DFT-r2SCAN predicts that TiTa3C4 (space group #221) has a G of 235 GPa and a tensile modulus of 568 GPa. DFT-r2SCAN gives BaYbF4 (space group #141) a G of 30 GPa and a tensile modulus of 79 GPa. r2SCAN+rVV10 predicts that Ge2Te3 (space group #162) has a G of 13 GPa and a tensile modulus of 35 GPa. DFT-r2SCAN predicts that La2SnO2S2 (space group R-3m) has a G of 44 GPa and a tensile modulus of 112 GPa. DFT-r2SCAN gives Cu12Be3Si4 (space group #220) a G of 75 GPa and a tensile modulus of 196 GPa. DFT-r2SCAN gives AlNbO4 (space group I41md) a G of 118 GPa and a tensile modulus of 302 GPa. DFT-r2SCAN predicts that SrLaY3Ge3O13 (space group #173) has a G of 52 GPa and a tensile modulus of 137 GPa. DFT-r2SCAN predicts that GaAl6Sb7 (space group #146) has a G of 33 GPa and a tensile modulus of 82 GPa. r2SCAN+rVV10 predicts that Ba2PtTe (space group #225) has a G of 14 GPa and a tensile modulus of 38 GPa. DFT-r2SCAN gives MgRu (space group #123) a G of 32 GPa and a tensile modulus of 88 GPa. r2SCAN+D3 gives (NO)(BF4) (space group #19) a G of 9 GPa and a tensile modulus of 25 GPa. DFT-r2SCAN gives Pa3Tc2PdSn3 (space group P-62m) a G of 43 GPa and a tensile modulus of 116 GPa. DFT-r2SCAN predicts that ordered TlAgHg0.5Zn1.5As2Se6 (space group #1) has a G of 14 GPa and a tensile modulus of 37 GPa. DFT-r2SCAN gives Fr2CsH3 (space group #164) a G of 9 GPa and a tensile modulus of 23 GPa. DFT-r2SCAN gives Ta4ReSi3 (space group #140) a G of 126 GPa and a tensile modulus of 322 GPa. DFT-PBEsol predicts that B1 ThSe has a G of 30 GPa and a tensile modulus of 84 GPa.